r2SCAN+rVV10 shifted to the HSE06 gap predicts that DyCo(CN)6·4H2O (space group #63) has a long-wavelength refractive index of 1.64, a high-frequency dielectric constant ε∞ of 2.69, a RI at 589 nm of 1.66, a Δn (long-wavelength limit) of 0.009, a birefringence (λ = 589 nm) of 0.010 and a νd of 52.

r2SCAN shifted to the HSE06 gap gives Zn3Ta2O8 (space group #15) a long-wavelength refractive index of 1.98, a high-frequency dielectric constant ε∞ of 3.94, a RI at 589 nm of 2.02, a Δn (long-wavelength limit) of 0.028, a birefringence (λ = 589 nm) of 0.029 and a νd of 36.

r2SCAN shifted to the HSE06 gap gives Na4GaCl5 (space group #12) a long-wavelength refractive index of 1.73, a high-frequency dielectric constant ε∞ of 3.00, a RI at 589 nm of 1.77, a Δn (long-wavelength limit) of 0.013, a birefringence (λ = 589 nm) of 0.013 and a νd of 26.

r2SCAN+U+rVV10 shifted to the HSE06 gap predicts that Cs3Ti2Cl9 (space group #194) has a long-wavelength refractive index of 1.78, a high-frequency dielectric constant ε∞ of 3.18, a RI at 589 nm of 1.82, a Δn (long-wavelength limit) of 0.019, a birefringence (λ = 589 nm) of 0.024 and a direct optical absorption onset E_onset at 1 μm⁻¹ of 2.73 eV.

r2SCAN shifted to the HSE06 gap gives Fr2Pu2O7 (space group #12) a long-wavelength refractive index of 2.07, a high-frequency dielectric constant ε∞ of 4.26, a RI at 589 nm of 2.32, a Δn (long-wavelength limit) of 0.115, a birefringence (λ = 589 nm) of 0.406 and a direct optical absorption onset E_onset at 1 μm⁻¹ of 2.32 eV.

r2SCAN+rVV10 shifted to the HSE06 gap gives GeO2N (space group #10) a long-wavelength refractive index of 1.69, a high-frequency dielectric constant ε∞ of 2.85, a RI at 589 nm of 1.71, a Δn (long-wavelength limit) of 0.093, a birefringence (λ = 589 nm) of 0.097 and a νd of 52.

r2SCAN+rVV10 shifted to the HSE06 gap predicts that Rb3Bi2ScS6 (space group #12) has a long-wavelength refractive index of 2.59, a high-frequency dielectric constant ε∞ of 6.71, a RI at 589 nm of 2.85, a Δn (long-wavelength limit) of 0.279, a birefringence (λ = 589 nm) of 0.422 and a direct optical absorption onset E_onset at 1 μm⁻¹ of 3.11 eV.

r2SCAN shifted to the HSE06 gap predicts that AgScMo2O8 (space group P-3m1) has a long-wavelength refractive index of 1.98, a high-frequency dielectric constant ε∞ of 3.92, a RI at 589 nm of 2.03, a Δn (long-wavelength limit) of 0.027, a birefringence (λ = 589 nm) of 0.021 and a νd of 27.

r2SCAN shifted to the HSE06 gap gives KAg2AlF6 (space group #148) a long-wavelength refractive index of 1.52, a high-frequency dielectric constant ε∞ of 2.30, a RI at 589 nm of 1.53, a Δn (long-wavelength limit) of 0.004, a birefringence (λ = 589 nm) of 0.004 and a νd of 69.

r2SCAN shifted to the HSE06 gap gives Sc2Ni2BiSb (space group #6) a long-wavelength refractive index of 4.25, a high-frequency dielectric constant ε∞ of 18.1, a RI at 589 nm of 4.76, a Δn (long-wavelength limit) of 0.003, a birefringence (λ = 589 nm) of 0.020 and a direct optical absorption onset E_onset at 1 μm⁻¹ of 1.24 eV.

r2SCAN shifted to the HSE06 gap predicts that Ba3Y(BO3)3 (space group #148) has a long-wavelength refractive index of 1.75, a high-frequency dielectric constant ε∞ of 3.08, a RI at 589 nm of 1.77, a Δn (long-wavelength limit) of 0.008, a birefringence (λ = 589 nm) of 0.008 and a νd of 57.

r2SCAN+rVV10 shifted to the HSE06 gap predicts that C14H24N2O16S2 (space group #2) has a long-wavelength refractive index of 1.70, a high-frequency dielectric constant ε∞ of 2.89, a RI at 589 nm of 1.74, a Δn (long-wavelength limit) of 0.288, a birefringence (λ = 589 nm) of 0.329 and a νd of 24.